O/Co(0001) at -2% strain
functional: r²SCAN (four layers)
O adsorption energy at 1/4 ML coverage: -2.67 eV
adsorption energy of oxygen on increasing the coverage from 1/4 to 1/2 ML: -1.73 eV